Simulation summary

Formula  Symmetry  Case  Theory  Remark  Result
tetragonal Ti2Rh  I4/mmm  under uniaxial strain of +1.5% in the [001] direction  LDA  -  near-Fermi-level density of states (DOS, window half-width ≈ 0.2 eV) 0.488 states/eV per atom; mean Fermi velocity ⟨v_F⟩ 4.049 10⁵ m/s
cubic ordered Zr0.5Ti0.5Ir3  Fm-3m  -  r²SCAN  -  near-Fermi-level density of states (DOS, window half-width ≈ 0.2 eV) 0.700 states/eV per atom
GaS  Fm-3m  -  WC  -  near-Fermi-level density of states (DOS, window half-width ≈ 0.2 eV) 0.425 states/eV per atom; mean Fermi velocity ⟨v_F⟩ 8.641 10⁵ m/s
rhombohedral TaCr2C2  R-3m  -  r²SCAN  -  near-Fermi-level density of states (DOS, window half-width ≈ 0.2 eV) 0.925 states/eV per atom
rhombohedral Pd3Si4  R-3m  +2.4% isotropic strain within the (0001) plane  PBEsol  -  near-Fermi-level density of states (DOS, window half-width ≈ 0.2 eV) 0.320 states/eV per atom; strain energy E_s 13.26 meV atom⁻¹; mean in-plane stress σ_∥ (positive = tensile) 5.676 GPa
tetragonal Fe8Ag  I4/mmm  -1.2% isotropic strain within the (001) plane  r²SCAN  -  near-Fermi-level density of states (DOS, window half-width ≈ 0.2 eV) 0.622 states/eV per atom; spin polarization ratio near the Fermi energy -60.02 %; largest single-site spin moment (m_max) 2.741 Bohr magnetons
orthorhombic HfTiMo2Si4  Pmm2  under 3 GPa pressure  PBEsol  -  near-Fermi-level density of states (DOS, window half-width ≈ 0.2 eV) 0.423 states/eV per atom
monoclinic Al5NAs3Sb  Cm  -  v2-sregTM  -  near-Fermi-level density of states (DOS, window half-width ≈ 0.2 eV) 0.051 states/eV per atom
orthorhombic Fe2CoB2  Immm  under 5 GPa pressure  r²SCAN  -  near-Fermi-level density of states (DOS, window half-width ≈ 0.2 eV) 0.586 states/eV per atom; spin polarization ratio near the Fermi energy -59.97 %; largest single-site spin moment (m_max) 2.274 Bohr magnetons
tetragonal Ni5MgAs  P4/mmm  -  r²SCAN  -  near-Fermi-level density of states (DOS, window half-width ≈ 0.2 eV) 0.859 states/eV per atom
tetragonal CaCuAsF  P4/nmm  -  r2SCAN+D3(BJ)-ATM  doubtful  near-Fermi-level density of states (DOS, window half-width ≈ 0.2 eV) 0.346 states/eV per atom
Ti3FeS6  R-3  -  PBEsol+SOC  -  near-Fermi-level density of states (DOS, window half-width ≈ 0.2 eV) 0.497 states/eV per atom
CrB-type niobium monoboride  Cmcm  (010) plane strained biaxially by +3%, remaining dimensions unchanged  LDA  -  near-Fermi-level density of states (DOS, window half-width ≈ 0.2 eV) 0.248 states/eV per atom; mean Fermi velocity ⟨v_F⟩ 5.412 10⁵ m/s
monoclinic GaB3N2P2  Pm  -  GFN1-xTB (tight binding)  -  near-Fermi-level density of states (DOS, window half-width ≈ 0.2 eV) 0.170 states/eV per atom
tetragonal LaAu4Al3  P4/mmm  -  WC  -  near-Fermi-level density of states (DOS, window half-width ≈ 0.2 eV) 0.541 states/eV per atom
Zr2CoNi3Ge3  Amm2  +1% biaxial strain in the (001) plane  PBEsol  -  near-Fermi-level density of states (DOS, window half-width ≈ 0.2 eV) 0.696 states/eV per atom; strain energy E_s 3.029 meV atom⁻¹; mean in-plane stress σ_∥ (positive = tensile) 3.379 GPa